Formula	Symmetry	Theory	Result
Cs₂NbSCl₅	I4mm	r2SCAN+rVV10	degree of flatness of the equilibrium particle shape 1
Zn3In2Se6	R3	r2SCAN+rVV10	degree of flatness of the equilibrium particle shape 1; Wulff-averaged surface energy 0.61 J m⁻²
HgGa₄Sb₄Te	Cm	r2SCAN+rVV10	degree of flatness of the equilibrium particle shape 1.062; Wulff crystal sphericity 0.92
Hf3SnO8	P2	r2SCAN+rVV10	degree of flatness of the equilibrium particle shape 1.11; percentage area of the main crystallographic form in the equilibrium habit 32 %; Wulff crystal sphericity 0.926